First-principles data

- CoNi3B2 (Fmm2, #42): GGA-PBE unit-cell parameter a 4.236 angstrom, b 7.038 angstrom, c-axis length 7.043 angstrom, D_calc 8.119 g/cm^3, ⟨dNN⟩ 2.124 angstrom, minimum first-shell distance around B 2.118 angstrom
- Nb6Zn7 (R-3m, #166), -1.5% biaxial strain in the (0001) plane: LDA unit-cell parameter a 4.897 angstrom, c-axis length 27.15 angstrom, D_calc 8.968 g/cm^3, ⟨dNN⟩ 2.549 angstrom, minimum first-shell distance around Zn 2.414 angstrom, longest Zn bond length in the first coordination shell 2.905 angstrom